1. MgNiO2 in C2/m, neutral interstitial H atom, 24-atom cell, from the pure elements: DFT (PBE) (remark: doubtful) formation enthalpy 1.76 eV
2. ordered Sb2Se1.25S1.75 in Pm, neutral interstitial H atom, 40-atom cell, from the pure elements: r2SCAN+D3(BJ) formation enthalpy 0.91 eV
3. C15 TaV2 in Fd-3m, neutral Ta vacancy, 24-atom cell, Ta-rich: DFT (PBEsol) formation enthalpy 5.68 eV
4. Cs2MnF6 in Fm-3m, neutral Cs vacancy defect, 36-atom cell, from the pure elements: DFT (PBEsol) formation enthalpy 5.93 eV
5. Ga5BAs6 in Pmm2, neutral As vacancy defect (site 1 of 4), 24-atom cell, from the pure elements: PET-OMat-S+D3(BJ) (machine-learned potential) formation enthalpy 3.23 eV
6. Zr2Ti2CN3 in R3m, neutral N vacancy defect (site 2 of 3), 32-atom cell, from the pure elements: SevenNet-l3i5 (machine-learned potential) formation enthalpy 3.21 eV
7. ordered In0.2Al0.8Sb in Cm, neutral Al vacancy defect (site 1 of 4), 30-atom cell, from the pure elements: PBE+D3(BJ) (remark: doubtful: it includes the strain energy of another functional's geometry) formation enthalpy 2.42 eV
8. ordered Ga0.75Al0.25As in P3m1, neutral Al antisite on the Ga site (site 2 of 3), 32-atom cell, from the pure elements: DFT (r2SCAN) (remark: doubtful: it includes the strain energy of another functional's geometry) formation enthalpy -0.35 eV
9. TaSi2 in Fddd, neutral Ta vacancy, 36-atom cell, Ta-rich: DFT (PBE) formation enthalpy 3.06 eV
10. TaNbCN in P3m1, neutral Nb vacancy defect, 36-atom cell, from the pure elements: DFT (PBE) (remark: doubtful: it includes the strain energy of another functional's geometry) formation enthalpy 3.89 eV
11. H5As3O10 in P-1, neutral H vacancy defect (site 1 of 3), 36-atom cell, from the pure elements: DFT (LDA) (remark: doubtful: it includes the strain energy of another functional's geometry) formation enthalpy 3.82 eV
12. ordered Hf0.5Ti0.5Si in Pmc21, neutral Ti vacancy defect, 32-atom cell, from the pure elements: PET-OMat-S (machine-learned potential) formation enthalpy 3.22 eV
13. HfZr2Ti3N6 in P1, neutral Zr vacancy (site 2 of 2), 36-atom cell, from the pure elements: optB88-vdW (remark: doubtful: it includes the strain energy of another functional's geometry) formation enthalpy 2.65 eV
14. WTaS2Se2 in P-6m2, neutral Se vacancy defect, 24-atom cell, from the pure elements: PET-OMat-S (machine-learned potential) (remark: doubtful: it includes the strain energy of another functional's geometry) formation enthalpy 2.13 eV
15. NbSi3C4 in P3m1, neutral Si antisite on the Nb site, 32-atom cell, from the pure elements: DFT (PBEsol) formation enthalpy -0.91 eV
16. ordered Mg0.25Zn0.75Te in I-42m, neutral Zn vacancy defect (site 2 of 2), 32-atom cell, from the pure elements: MACE-MPA-0+D3(BJ) (machine-learned potential) formation enthalpy 1.84 eV
17. ordered In0.375Ga0.625As in Amm2, neutral In antisite on the As site (site 1 of 5), 32-atom cell, from the pure elements: DFT (PBEsol) (remark: doubtful: it includes the strain energy of another functional's geometry) formation enthalpy 2.18 eV
18. CaZnO2 in P3m1, neutral Ca antisite on the Zn site (site 2 of 3), 36-atom cell, from the pure elements: DFT (PBEsol) formation enthalpy -3.52 eV
19. B2NAs in Pm, neutral As vacancy (site 1 of 3), 24-atom cell, from the pure elements: DFT (LDA) (remark: doubtful: it includes the strain energy of another functional's geometry) formation enthalpy 3.22 eV
20. In2GaAlN4 in I-4, neutral Al-on-In antisite (site 2 of 2), 32-atom cell, from the pure elements: SevenNet-0 (machine-learned potential) formation enthalpy -2.58 eV
21. MgCdZn4O6 in Cm, neutral Zn vacancy defect (site 1 of 4), 36-atom cell, from the pure elements: DFT (r2SCAN) (remark: doubtful: it includes the strain energy of another functional's geometry) formation enthalpy 5.89 eV
22. PbPd2As2 in P4/nmm, neutral Pb-on-Pd antisite (5-fold site), 30-atom cell, from the pure elements: SCAN (remark: doubtful: it includes the strain energy of another functional's geometry) formation enthalpy 0.91 eV
23. ordered W0.75Mo0.25S2 in Pmm2, neutral interstitial Li atom, 24-atom cell, from the pure elements: PBE+D3(BJ) formation enthalpy -0.50 eV
24. CaAl2Si2 in P-3m1, neutral Si vacancy defect, under +1% of biaxial strain in the (0001) plane, 30-atom cell, from the pure elements: DFT (PBEsol) (remark: doubtful: it includes the strain energy of another functional's geometry) formation enthalpy 1.91 eV
25. alpha-Ti3C2Si, neutral Ti vacancy defect (6-fold site), 48-atom cell, from the pure elements: DFT (PBEsol) formation enthalpy 7.82 eV
26. TiHfCN in R3m, neutral Hf vacancy defect, 28-atom cell, from the pure elements: BLYP (remark: doubtful: it includes the strain energy of another functional's geometry) formation enthalpy 4.00 eV
27. Sr2LaRuO6 in R-3, neutral Sr vacancy defect, 30-atom cell, from the pure elements: DFT (r2SCAN) (remark: not the ground state; doubtful: it includes the strain energy of another functional's geometry) formation enthalpy 7.69 eV
28. La3InC in Pm-3m, neutral C vacancy defect, 40-atom cell, from the pure elements: PET-OMAD-S (machine-learned potential) formation enthalpy -0.58 eV
29. cubic RbCdF3 in Pm-3m, neutral interstitial Cd, 40-atom cell, from the pure elements: rSCAN (remark: doubtful: it includes the strain energy of another functional's geometry) formation enthalpy 3.18 eV
30. InGaSe2, neutral Se vacancy (next to 3 Ga) in a sheet, under +2% of biaxial strain in its plane, 36-atom cell, from the pure elements: PET-OMat-S+D3(BJ) (machine-learned potential) formation enthalpy 2.92 eV
31. SnGe2SiO8 in C2/m, neutral interstitial O, 36-atom cell, from the pure elements: DFT (PBEsol) formation enthalpy 2.48 eV
32. Ge11Si3 in P1, neutral interstitial Ge, 42-atom cell, Si-rich: DFT (PBE) (remark: doubtful: it includes the strain energy of another functional's geometry) formation enthalpy 3.91 eV